Calculated properties

copper zinc silicon sulfide (Cu₂ZnSiS₄) (#62), S-site P (PS) / the study of a defect (r²SCAN, along one configuration coordinate) / FWHM of the defect emission band at room temperature: 0.20 eV